{"formula": "reaction [Sn(C6H4O2)(H2O)2](aq) ⇌ [Sn(C6H4O2)(OH)]⁻(aq) + H2O + H⁺(aq)", "case": "ligand, in any protonation state: catecholate", "xc": "PBE0-D3(BJ)/SMD//B3LYP-D4 with no outer waters and a literature proton hydration energy", "remark": "the same calculation in ωB97M-V/SMD missed its lab check; the method's mean absolute error on like measurements is 4.1 log units", "acid dissociation exponent at 25 °C": 6.6}
{"formula": "a Si vacancy near the interface of nitrided SiO2 on Si0.75Ge0.25(110) strained to Si", "case": "2.7 Å into the Si0.75Ge0.25 from interface 1, at a site bonded to 2 Ge + 2 Si, Fermi level at the VBM of Si0.75Ge0.25, against Si", "xc": "HISS", "remark": "one site in one model; not checked against measurements", "formation energy for a defect charge of -1 [eV]": 4.36, "formation energy for a defect charge of -2 [eV]": 5.58}
{"formula": "the aqueous cleavage of the Ge-H bond of Ge(SiH3)3-H (a cluster model of SiGe) by F⁻", "case": "3 further explicit waters, etchant at 1 mol/L, direct path with no adduct", "xc": "ωB97M-V/SMD//B3LYP-D4", "remark": "this method missed its lab check; a lower path may exist; ωB97M-V's barriers for Ge and SiGe are far above those from measured etch rates", "gas-phase electronic contribution to ΔG‡ at 25 °C [kJ/mol]": 80.2, "continuum solvation contribution to the Gibbs energy of activation at 25 °C [kJ/mol]": 50.8, "ΔZPE‡ at 25 °C [kJ/mol]": -3.1, "thermal enthalpy contribution to ΔG‡ at 25 °C [kJ/mol]": -0.3}
{"formula": "reaction Ru(chd)(CO)3* → Ru(CO)3* + chd* on Al-terminated RuAl(100) precovered with 1.9 CH3CH(CH2)CH3 per nm²", "case": "1.61 nm² cell, chd: 1,3-cyclohexadiene", "xc": "rev-vdW-DF2", "remark": "a lower path may have been missed; DFT didn't follow the whole path", "Ru-C bond length in the transition state (breaking bond) [angstrom]": 2.13, "magnitude of the imaginary frequency at the transition state in the rigid-slab approximation [cm-1]": 183, "net atomic Bader charges summed over the adsorbate in the transition state [e]": -2.00, "E_ZPE(TS) − E_ZPE(IS) [eV]": -0.07}